DFT results

1. Pb3SeO6 (R-3): r2SCAN+rVV10 hole mass (harmonic mean over directions) 0.963 m_e
2. CBrF3 (trifluorobromomethane) (Cmc21, no. 36), in the unit cell of CClF3: BEEF-vdW calculated band gap 4.88 eV
3. Sn8AuNi (C222, no. 21): DFT (PBEsol) formation energy -0.15 eV per atom
4. PbNbF6 (Fm-3m): DFT (PBEsol) volume 21.6 Å³ per atom
5. CuNaSe (P63/mmc, no. 194): DFT-LDA elastic constant C44 16.28 GPa, Poisson's ratio (Hill average) 0.278, longitudinal speed of sound in a polycrystal 4.122 km/s, transverse speed of sound in a polycrystal 2.287 km/s, elastic Debye temperature 284.7 K
6. Mg4Na2Cs2Sb3As (I4mm, no. 107): HISS elastic constant C13 10.15 GPa, elastic constant C33 21.13 GPa, elastic constant C44 3.95 GPa, Poisson's ratio (Hill average) 0.281, longitudinal speed of sound in a polycrystal 2.964 km/s, transverse speed of sound in a polycrystal 1.637 km/s
7. CdCu2SiSe2Te2 (Fmm2, no. 42), -2.25% (100) biaxial strain, out-of-plane dimension fixed: r2SCAN meta-GGA energy relative to the unstrained cell 11.61 meV/atom, mean in-plane stress, positive in tension -3.361 GPa
8. Ga2Ru3V3 (R3m, no. 160): HSE06 hybrid DFT density of states within about 0.2 eV of the Fermi level 0.302 states/eV per atom